Calculated properties

a-InGaZnO<sub>4</sub>, O atom (bonded to 2 In and 2 Zn; 3.16 Å from the defect) at an O vacancy holding one H (charge +1; as H on metal; the missing O was bonded to 1 In, 1 Ga and 1 Zn; nearest metals Zn at 2.0 Å, Ga at 2.0 Å, In at 2.5 Å, Ga at 2.7 Å and Ga at 3.1 Å) by LAK on r²SCAN geometries (remark: such values missed their lab check; a learned potential made the glass; the sign means little, as η is near 1) => C_Q(¹⁷O) 1.47 MHz